## In4 O9 Sc2 in P-3c1
HSE results
magnetic moment: 0.00 μ_B/atom

## Bi1 Cr1 La1 O6 in Cc
r²SCAN+U results
density: 6.53 g/cm^3
formation energy ΔEcp relative to the most competing phases: 144 meV/atom